Computed values

| Compound | Symmetry | System | Method | Result |
|---|---|---|---|---|
| Zr3RuRh2 | P4/mmm | neutral zirconium vacancy defect (next to 8 Rh), calculated in a cell of 24 atoms | WC | density of states within about 0.4 eV of the Fermi energy 0.707 states/eV per atom |
| Mn2Pt10AsP | I4/mmm | - | LDA | density of states within about 0.4 eV of the Fermi energy 0.467 states/eV per atom; spin polarization near the Fermi level 42.63 %; modulus of rigidity (Hill average) 85.38 GPa; Young's modulus (Voigt–Reuss–Hill average) 230.0 GPa; largest normal-mode wavenumber at the simulation cell's Brillouin-zone center 326.2 cm⁻¹; maximum atom-resolved spin moment 3.808 μ_B |
| LiVO2 | I4_1/amd | neutral oxygen vacancy defect, calculated in a cell of 32 atoms | r2SCAN | density of states within about 0.4 eV of the Fermi energy 0.354 states/eV per atom; total magnetic moment per cell 0.030 μ_B; maximum atom-resolved spin moment 1.592 μ_B |
| Ge2SbS3 | P-1 | - | r2SCAN | density of states within about 0.4 eV of the Fermi energy 0.185 states/eV per atom |